Computed values

With PBEsol ΔSCF on HSE06 geometries, we obtain for an N atom (bonded to 1 H at 1.01 Å and 2 Si at 1.70 to 1.74 Å; 5.1 Å from the defect's centre; 2.9 Å into the amorphous Si3N4 from the interface) at an N vacancy (charge -3; 5.8 Å into the amorphous Si3N4 from the interface) in a stack of SiO2/Si3N4 interface (remark: atoms' shifts narrowly missed their lab check; one small model of the interface; atoms move off their sites) a core-level N 1s binding-energy shift (relative to the mean line inside the amorphous Si3N4 without the defect) of -0.33 eV, an initial-state part of the N 1s shift (relative to the mean line inside the amorphous Si3N4 without the defect) of -0.72 eV and a final-state (screening) part of the N 1s shift (relative to the mean line inside the amorphous Si3N4 without the defect) of 0.39 eV.

Calculations on an N atom (bonded to 2 C and Si, and to Ga of the surface) of intact adsorbed SiH(NMe2)3 on amorphous InGaZnO4 bearing 6.9 OH groups per square nanometer (0.86 nm⁻² coverage) with HSE06 ΔSCF on r2SCAN+rVV10 geometries (remark: not checked against measurements; one small patch, and a learned potential made the glass; the surface is metastable, as it has a lower form; at best metastable, as a reacted form is lower) yield a core-level N 1s binding-energy shift (relative to N bonded to 2 C and Si in gaseous SiH(NMe2)3) of 0.44 eV.

With PBEsol ΔSCF on r2SCAN geometries, we obtain for interstitial N in β-Si3N4 in P63/m (charge -3, atom: N with 3 Si at 1.74 Å, part of the defect) (remark: such values missed their lab check) a core-level N 1s binding-energy shift (relative to the mean over N's sites in the perfect crystal) of -2.56 eV.

Calculations on an N atom (in N2, which has no bond to the surface; bonded to N; one of 2 alike) of reacted N2O (split into N2 (with no bond to the surface) and O (on Si)) on Cl/Si(100)-(2×1) (1 ML, one Cl per dimer atom) (0.85 nm⁻² coverage) with HSE06 ΔSCF on r2SCAN+rVV10 geometries (remark: not checked against measurements; other products may be lower; less sure, as electrons probably drifted into a level that the hole pulls down; a charge-transfer final state, so the main line may lie higher) yield a core-level N 1s binding-energy shift (relative to N bonded to N in gaseous N2O) of -1.56 eV.

With HSE06 ΔSCF on r2SCAN+rVV10 geometries, we obtain for an N atom (bonded to 2 H and N, and to Hf of the surface; donating an H bond to O) of intact adsorbed N2H4 on hydroxylated monoclinic HfO2(-111), with 2.3 terminal OH and 2.3 bridging OH per nm² (coverage 0.76 per nm²) (remark: not checked against measurements) a core-level N 1s binding-energy shift (relative to N bonded to 2 H and N in gaseous N2H4) of -0.30 eV.

Calculations on an N atom (in a molecule with no bond to the surface; bonded to H and 2 C; donating an H bond to O) of intact adsorbed pyrrole on α-cristobalite SiO2(101) surface with 4.9 single silanol groups per nm² (0.61 nm⁻² coverage) with PBEsol ΔSCF on r2SCAN+rVV10 geometries (remark: not checked against measurements) yield a core-level N 1s binding-energy shift (relative to N bonded to H and 2 C in gaseous pyrrole) of -0.51 eV.

With PBEsol ΔSCF on r2SCAN+rVV10 geometries, we obtain for an N atom (bonded to 2 C and Hf; one of 2 alike) of intact adsorbed Hf(NMe2)4 on bare NiAl(110) (coverage 1.08 per nm²) (remark: not checked against measurements; the hole is probably overscreened in this small cell) a core-level N 1s binding-energy shift (relative to N bonded to 2 C and Hf in gaseous Hf(NMe2)4, after adding the adsorbate-free surface's work function) of -0.02 eV.

With PBEsol ΔSCF on r2SCAN+rVV10 geometries, we obtain for an N atom (in C3H2CoNO4; bonded to H, O and Co, and to Ru of the surface) of reacted Co(CO)3(NO) (turned into C3HCoNO4 (with H from the slab, on H and Ru)) on Ru(0001) with 1 ML of H in fcc sites (0.99 nm⁻² coverage) (remark: not checked against measurements; other products may be lower) a core-level N 1s binding-energy shift (relative to N bonded to O and Co in gaseous Co(CO)3(NO), after adding the adsorbate-free surface's work function) of -4.05 eV.

With PBEsol ΔSCF on r2SCAN geometries, we obtain for Zr on Ga's site in wurtzite GaN in P63mc (charge +1, atom: N with 3 Ga at 1.97 Å and 1 Zr at 2.06 Å, 2.1 Å from the defect) (remark: such values missed their lab check) a core-level N 1s binding-energy shift (relative to the perfect crystal) of 0.36 eV.

Calculations on an N atom (in C11H24HfN3; bonded to 2 C and Hf; N-C 1.43 to 1.44 Å, N-Hf 2.10 Å) of reacted HfCp(NMe2)3 (turned into C11H24HfN3 (with H from the slab, on O)) on hydroxylated m-ZrO2(-111) at a bridging OH coverage of 4.5 nm⁻² (0.75 nm⁻² coverage) with PBEsol ΔSCF on r2SCAN+rVV10 geometries (remark: not checked against measurements; other products may be lower) yield a core-level N 1s binding-energy shift (relative to N bonded to 2 C and Hf in gaseous HfCp(NMe2)3) of -1.01 eV.

With RPBE ΔSCF on r2SCAN+rVV10 geometries, we obtain for an N atom (in C9H17N2Zr; bonded to 2 C and Zr) of reacted ZrCp(NMe2)3 (split into C9H17N2Zr (on Mo and O) and C2H6N (on Mo)) on Mo(110) slab with a p(2×1) array of O adatoms in threefold-coordinated hollows (½ monolayer) (0.89 nm⁻² coverage) (remark: not checked against measurements; other products may be lower) a core-level N 1s binding-energy shift (relative to N bonded to 2 C and Zr in gaseous ZrCp(NMe2)3, after adding the adsorbate-free surface's work function) of 0.02 eV.

With RPBE ΔSCF on r2SCAN+rVV10 geometries, we obtain for an N atom (in H9NSi3; bonded to 3 Si, and to Ti of the surface) of reacted trisilylamine (rearranged) on pristine TiN (100) facet (0.86 nm⁻² coverage) (remark: not checked against measurements; other products may be lower) a core-level N 1s binding-energy shift (relative to N bonded to 3 Si in gaseous SiH3(NSi2H6), after adding the adsorbate-free surface's work function) of -3.05 eV.